First-principles data

Within GGA-PBEsol, the (11-20) surface of CdHgZnSe3 [P3m1] (4.3 Å film) is found to have an ionization energy of 5.68 eV.

Within vdW-DF2, the (110) surface of C [Fd-3m] (13.8 Å film, hydrogen-capped) is found to have an ionization energy of 3.67 eV.